First-principles data

At the r2SCAN level, a self-trapped-hole peroxide center with net charge +2 in amorphous In-Ga mixed oxide ([In]:[Ga] = 2:1) (charge +2, as a peroxide ion, with O bonded to Ga at 1.92 Å, Ga at 2.19 Å, and O bonded to Ga at 2.00 Å, Ga at 2.01 Å) (remark: a learned potential made the glass) shows an internuclear separation of the bonded O–O pair of 1.475 Å, a highest harmonic wavenumber of the defect with the host atoms frozen of 891 cm^-1 and an average partial charge of that oxygen from Bader analysis of -0.71 e.
At the r2SCAN level, (O2)_i in low-density a-InGaZnO4 (ρ = 5.53 g cm⁻³) (charge -2, as a peroxide ion, with O bonded to Ga at 1.93 Å, In at 2.22 Å, and O bonded to Zn at 2.07 Å, In at 2.20 Å) (remark: a learned potential made the glass) shows an internuclear separation of the bonded O–O pair of 1.478 Å, a highest harmonic wavenumber of the defect with the host atoms frozen of 881 cm^-1 and an average partial charge of that oxygen from Bader analysis of -0.71 e.